Simulation summary

## YFeGa (P4/nmm, No. 129), +2% isotropic strain within the (110) plane
rSCAN results
electronic density of states near the Fermi level (within about 0.2 eV): 0.602 states/eV per atom
E_strain: 7.747 meV per atom
average in-plane stress (σxx + σyy)/2 (tensile > 0): 3.269 GPa